[r2SCAN+rVV10] Tl3BSeS2 [P2_1/m]: Vzz at the B nucleus = 2.31 ×10²¹ V/m², η of the EFG at B = 0.25, B NQCC (absolute value) = 2.26 MHz, max. NQR freq. (B) = 1.14 MHz, Vzz at the Se nucleus = 12.1 ×10²¹ V/m², η of the EFG at Se = 0.75